Calculations on CaPdIn4 (Cmcm, #63) with r2SCAN meta-GGA yield a cell parameter a of 4.501 Å, a unit cell dimension b of 16.71 Å, a unit-cell parameter c of 7.540 Å, a density ρ of 7.095 g cm⁻³, a mean nearest-neighbour distance of 2.855 Å and a shortest nearest-neighbor distance of 2.688 Å.
Calculations on vanadium at the titanium position in Heusler TiCo2Al (1-in-8 replacement) with r2SCAN meta-GGA yield a cell parameter a of 5.791 Å, an average distance from the impurity site to the 8 nearest atoms of 2.468 Å and a per-atom volume change ΔV/V_0 of -0.432 %.
With r2SCAN meta-GGA, we obtain for Ga4Al2N3AsP2 (R3, #146) a cell parameter a of 6.072 Å, a unit-cell parameter c of 17.61 Å, a density ρ of 4.535 g cm⁻³, a mean nearest-neighbour distance of 2.074 Å and a mean nearest-neighbour distance of Ga of 2.021 Å.
Calculations on S substituting for P (site 2 of 2) in In5P4Sb (I-4m2) (12.5% S) with r2SCAN meta-GGA yield a cell parameter a of 4.299 Å, a unit-cell parameter c of 30.17 Å, an average distance from the impurity site to the 4 nearest atoms of 2.652 Å and a per-atom volume change ΔV/V_0 of 1.545 %.
Calculations on GaAl7Sb8 (P1) with r2SCAN meta-GGA yield a cell parameter a of 4.368 Å, a unit cell dimension b of 7.555 Å and a unit-cell parameter c of 15.12 Å.
Calculations on Lu_Hf (site 2 of 2) in Sr3CaHf4O12 (Pm, #6) (1-in-8 replacement) with r2SCAN meta-GGA yield a cell parameter a of 5.728 Å, a unit cell dimension b of 8.150 Å, a unit-cell parameter c of 5.803 Å, an average distance from the impurity site to the 6 nearest atoms of 2.156 Å and a per-atom volume change ΔV/V_0 of 0.897 %.
With r2SCAN meta-GGA, we obtain for S_P (site 5 of 5) in In5GaP5As (Cm, #8) (1-in-15 replacement) a cell parameter a of 15.32 Å, a unit cell dimension b of 4.184 Å, a unit-cell parameter c of 9.871 Å, an average distance from the impurity site to the 4 nearest atoms of 2.607 Å and a per-atom volume change ΔV/V_0 of 0.782 %.
Calculations on Fe substituting for Ru in WRuNi2 (I-4m2) (1 in 8) with r2SCAN meta-GGA yield a cell parameter a of 3.689 Å, a unit-cell parameter c of 7.345 Å, an average distance from the impurity site to the 12 nearest atoms of 2.579 Å and a per-atom volume change ΔV/V_0 of -0.471 %.